Simulation summary

formula	case	theory	remark	unrelaxed removal energy of neutral Cl (all atoms fixed) [eV]
p(2×2)-reconstructed Si(100) slab (initially adsorbate-free, tilted dimers) with Cl added at a surface density of 1.7 nm⁻²	recoil ejection of Cl from the surface, outermost Cl coordinated to 1 Si of the surface, kicked straight out along the normal, lateral cell area 1.18 nm², 0 K	r2SCAN+rVV10 on r2SCAN geometries	the same calculation in r2SCAN missed its lab check on differences between elements' cohesive energies	4.18